{"formula": "a single Au adatom at a B step (with a triangular microfacet) of Zn(0001)", "xc": "transition-state theory on PBEsol with r2SCAN+rVV10's prefactor", "remark": "the same calculation in r2SCAN+rVV10 missed its lab check on barriers; the adatom is metastable, as it's lower once it enters or rearranges the surface; only a scale, as the barrier is under 3 kT", "rate per path of hopping on the terrace (25 °C) [s⁻¹]": 4.7e+11, "rate per path of hopping on the terrace (100 °C) [s⁻¹]": 5.7e+11, "rate per path of hopping on the terrace (250 °C) [s⁻¹]": 7.2e+11, "rate per path of hopping on the terrace (400 °C) [s⁻¹]": 8.2e+11}
{"formula": "single adatom of Al at a step of type A (square microfacet) on Ir(111)", "xc": "transition-state theory on RPBE with r2SCAN+rVV10's prefactor", "remark": "the same calculation in r2SCAN+rVV10 missed its lab check on barriers", "rate per path of hopping on the terrace (25 °C) [s⁻¹]": 8.4e+08, "rate per path of hopping on the terrace (100 °C) [s⁻¹]": 4.8e+09, "rate per path of hopping on the terrace (250 °C) [s⁻¹]": 3.4e+10, "rate per path of hopping on the terrace (400 °C) [s⁻¹]": 1e+11}
{"formula": "isolated Zn atom adsorbed at the B-type ledge of Pd(111) (triangular microfacet geometry)", "xc": "transition-state theory on r2SCAN+rVV10 with PBEsol's prefactor", "remark": "this method missed its lab check on barriers; the slab's magnetism may be an artefact; only a scale, as the barrier is under 3 kT", "rate per path of hopping on the terrace (250 °C) [s⁻¹]": 1.1e+11, "rate per path of hopping on the terrace (400 °C) [s⁻¹]": 2.1e+11}
{"formula": "single adatom of Pd at a step of type A (square microfacet) on Au(111)", "xc": "transition-state theory on RPBE with r2SCAN+rVV10's prefactor", "remark": "the same calculation in r2SCAN+rVV10 missed its lab check on barriers", "rate per path of hopping on the terrace (25 °C) [s⁻¹]": 7.3e+09, "rate per path of hopping on the terrace (100 °C) [s⁻¹]": 2.1e+10, "rate per path of hopping on the terrace (250 °C) [s⁻¹]": 7.1e+10}
{"formula": "Rh/Pt(100), single adatom at a close-packed step", "xc": "transition-state theory on r2SCAN+rVV10", "remark": "this method missed its lab check on barriers; functionals disagree on its spin", "rate per path of hopping on the terrace (25 °C) [s⁻¹]": 4.3e-07, "rate per path of hopping on the terrace (100 °C) [s⁻¹]": 0.0027, "rate per path of hopping on the terrace (250 °C) [s⁻¹]": 56, "rate per path of hopping on the terrace (400 °C) [s⁻¹]": 14000}